crystal	space group	case	theory	remark	result
Sc3GaTe6	Cmc21	Ga on Te's site, site 4a at 0 0.46 0.8	DD-RSH-CAM	further charges may be stable	(1+/3+) charge transition level above the VBM 0.24 eV; (1+/3+) charge transition level below the CBM 0.81 eV; (0/1+) charge transition level above the VBM 0.89 eV; (0/1+) charge transition level below the CBM 0.16 eV; (1-/0) charge transition level above the VBM 0.94 eV; (1-/0) charge transition level below the CBM 0.11 eV
hafnon (hafnium(IV) silicate)	-	interstitial H complexed with a vacancy on the Hf sublattice	PBE0	v_Hf(-4) may not be converged	binding energy of the complex (V_Hf′′′′ + H_i^• -> (V_Hf–H_i)′′′, > 0 is attractive) 3.15 eV
(1 0 0)-oriented Co3FeS4 surface	P-43m, No. 215	top layer half a plane of Co, then 2 S	r2SCAN meta-GGA	-	surface energy 0.43 J m-2
rutile germanium(IV) oxide	P42/mnm, No. 136	Si dopant on a Ge site complexed with a N dopant on an O site	PBE0	N_O–Si_Ge(+4) has rearranged away from the named sites	metastable (3+/4+) charge transition level above the VBM 1.19 eV